a-SiO₂ (4.1 OH/nm²), band of the Si-O stretch of OH bonded to Si (mixed with the Si-O stretch of O bonded to Hf and Si; the higher in wavenumber of 2 such; one mode per cell) at the reacting site after the step O-H* + O-HfCl3* → (O)2HfCl2* + HCl (earlier: HfCl4 binds at O-H and loses Cl as HCl), 1.5 nm² surface cell | PBEsol (remark: one small patch, and a learned potential made the glass; the product may have lower forms) | mean length of the bonds involved in the stretch: 1.608 Å